Calculated properties

HISS gives Ba2 O15 P5 Rb1 [Pc, No. 7] (single point on the r2SCAN geometry) a calculated least direct gap of 8.18 eV.
B3LYP gives gamma-trisilicon tetranitride [Fd$\bar{3}$m, No. 227] a calculated least direct gap of 5.31 eV. Measurements on Si3N4 (Fd-3m) find a band gap of 4.8 eV (c (cubic)).
r2SCAN+rVV10 gives ordered GaSn$_{0.5}$Ge$_{0.5}$S$_{3}$ [Fdd2, No. 43] a calculated least direct gap of 1.51 eV.
HISS predicts that chalcopyrite silver aluminum ditelluride (cell and ions relaxed in r2SCAN+rVV10) has a calculated least direct gap of 2.52 eV. As measured, AgAlTe2 (I-42d) has a band gap of 2.27 eV.